DFT results

1. ZrSn2S6 (R-3): QSGW theoretical band gap 1.8 eV
2. ordered Hg0.2Zn0.8Te (I-4m2), at 6 GPa: hybrid DFT (HSE06) change in volume -9.780 %
3. TiPtAg (P4/nmm): DFT (r2SCAN) volume 16 Å³/atom
4. Si5C (I-4m2), +0.75% biaxial strain in the (001) plane: DFT (r2SCAN) density of states within about 0.2 eV of the Fermi level 0.028 states/eV per atom, energy relative to the unstrained cell 1.249 meV/atom, mean in-plane stress, positive in tension 1.630 GPa
5. ordered Na0.5Li0.5Br (P4/mmm): DFT (r2SCAN) volume 24 Å³/atom
6. Mo2PtNi (Cmmm): RPA@PBEsol (remark: doubtful: it includes the strain energy of another functional's geometry) formation energy -0.1 eV/atom
7. MgYAg2Si2 (P-3m1): SCAN volume 18 Å³/atom
8. NaCl-type GaN, +1% strain applied along the [001] axis: sX-LDA theoretical smallest direct gap 3.490 eV; vs experiment: unstrained GaN (P63mc): band gap = 3.39 eV (bulk)